compound & system & theory & remark & log10(k/s⁻¹) from the adsorbed state at 250 °C \\
\hline
amorphous HfO$_{2}$ film surface with an areal OH density of 6.7/nm² & reaction [C4H9S]* + ZnEt2 → Et* + [C4H9S]ZnEt (ZnEt2 = diethylzinc) at a full inhibitor layer of butanethiol (bound by BuSH + OH* → C4H9S* + H2O; 3.3 per nm²), less one molecule per cell,, 1.19 nm² supercell, gas pressure 10 Pa & transition-state theory on rev-vdW-DF2//r²SCAN+rVV10 & not checked against measurements; one patch of a glass that a learned potential made; with estimated vibrations & 3.5 \\